| compound | system | functional | remark | result |
|---|---|---|---|---|
| free-standing Hf0.5Zr0.5O2 slab (parent phase: tetragonal P42/nmc, orientation: (112), cation layers: 8) | Miller indices referred to a 3.6 × 3.6 × 5.2 Å cell, alternating Hf and Zr planes, under +3% biaxial strain, clean surfaces | r2SCAN+rVV10 | this method missed its lab check; it may have no barrier to the lower form; only metastable | cation interlayer relaxation Δd_1,2 vs. bulk (counted from the surface inward, top and bottom averaged) -10.0 %; cation interlayer relaxation Δd_3,4 vs. bulk (counted from the surface inward, top and bottom averaged) -2.3 %; cation interlayer relaxation Δd_4,5 vs. bulk (counted from the surface inward, top and bottom averaged) 1.5 % |
| the second transition state in the aqueous cleavage of the Hf-N bond of Hf(NH2)3-NHHf(NH2)3 (a cluster model of a nitrogen-rich nitride of Hf) by F⁻ | 3 further explicit waters, etchant at 1 mol/L, a path on which the metal first binds the new group; at this point: H transfer | ωB97M-V/SMD//B3LYP-D4 | - | Hf(central)–N(leaving) Wiberg index 0.38; central Hf atomic charge (IAO) 1.51 e; IAO-derived partial atomic charge on the N being displaced -0.97 e |
| amorphous In-Ga-Zn-O (In:Ga:Zn = 2:3:1) | Zn atom (bonded to 4 O and 1 H; to 5 O without the defect; 1.77 Å from the defect) at interstitial H (charge -1; as H on metal; nearest metals Zn at 1.6 Å, Zn at 1.8 Å, In at 2.6 Å, Ga at 3.1 Å and Ga at 3.4 Å) | LAK on r2SCAN geometries | such values missed their lab check; a learned potential made the glass; usually not the lowest form at this charge; includes a lasting rearrangement of the glass | ⁶⁷Zn NQCC (C_Q) 11.0 MHz |
| W on Ga's site near the interface of amorphous Al2O3 on amorphous InGa3Zn2O8 | 0.6 Å into the amorphous InGa3Zn2O8 from interface 1, at a site bonded to 4 O | HSE06 | one site in one model; one charge is only metastable; the glass itself may hold the carrier; includes a wider rearrangement of the stack; not converged with the cell's size | defect level (+2/+1) above E_V of a-InGa3Zn2O8 3.19 eV; E_C − E_t (+2/+1, a-InGa3Zn2O8) -0.33 eV; defect level (+2/+1) above E_V of a-Al2O3 2.94 eV; E_C − E_t (+2/+1, a-Al2O3) 2.50 eV |
| gaseous HfCl4(NH3) | name: amminetetrachlorohafnium | G0W0@ωB97X-D3(BJ)//ωB97X-D3(BJ) | not checked against measurements | ionization energy of occupied level 1, counted from the highest, degenerate levels grouped 11.3 eV; ionization energy of occupied level 2, counted from the highest, degenerate levels grouped 11.6 eV; ionization energy of occupied level 3, counted from the highest, degenerate levels grouped 11.8 eV; ionization energy of occupied level 4, counted from the highest, degenerate levels grouped 12.3 eV; ionization energy of occupied level 5, counted from the highest, degenerate levels grouped 12.5 eV; ionization energy of occupied level 6, counted from the highest, degenerate levels grouped 12.7 eV |
| SiCl2F* dissociation to SiClF* + Cl* on the CoSi2(110) surface exposing both Co and Si | - | harmonic transition-state theory on RPBE//rev-vdW-DF2 | - | log10 of the rate constant of the forward reaction in s⁻¹ at 200 °C 10.7; log10 of the rate constant of the forward reaction in s⁻¹ at 300 °C 11.0; log10 of the rate constant of the forward reaction in s⁻¹ at 400 °C 11.2; log10 of the backward rate constant in site⁻¹ s⁻¹ at 300 °C and unit coverages 11.3 |
| gaseous Ga(hfac) | name: (hexafluoroacetylacetonato)gallium | G0W0@ωB97X-D3(BJ)//ωB97X-D3(BJ) | not checked against measurements | ionization energy of occupied level 26, counted from the highest, degenerate levels grouped 38.4 eV; ionization energy of occupied level 27, counted from the highest, degenerate levels grouped 41.2 eV |
| the reaction Al(Me-amd)Cl* → Al(Me-amd)* + Cl* on Al/Cu-terminated θ-CuAl2(101) | Me-amd: N,N'-dimethylacetamidinate | r2SCAN+rVV10//rev-vdW-DF2 | the same calculation in rev-vdW-DF2 missed its lab check | energy barrier for the surface reaction from the adsorbed initial state 0.38 eV |
| amorphous InGaZnO4 with one O atom replaced by N | site-averaged | HSE06 | a learned potential made the glass; not checked against measurements, and a related check on crystals missed; a single hole may be bound too weakly | correlation energy U 0.14 eV |
| gaseous CoI(CO)3 | name: tricarbonyliodocobalt | CCSD(T)//ωB97X-D3(BJ) | not checked against measurements; a ground state's spin is unsure | vertical ionization energy 8.39 eV; IP_ad 8.35 eV |
| pristine Pt(111) | Si atom (in SiH; bonded to H, and to 3 Pt of the surface) of reacted SiH4 (split into SiH (on Pt) and 3 × H (on Pt)), areal coverage of 0.94 per square nanometer | RPBE ΔSCF on r2SCAN+rVV10 geometries | not checked against measurements; other products may be lower | XPS chemical shift of Si 2p3/2 vs. Si bonded to 4 H in SiH4(g) (adsorbate-free surface work function added) -1.87 eV |
| InAs(111)B-2×2 free of foreign adsorbates | reaction Ga(C2H5)3(g) → Ga(C2H5)2* + C2H5* (dissociative adsorption) at two atoms of one trimer (bare As and bare As), periodic surface cell, 1.92 nm² | r2SCAN+rVV10 | this method missed its lab check on barriers; other bonds change too | E_a,rev 0.72 eV |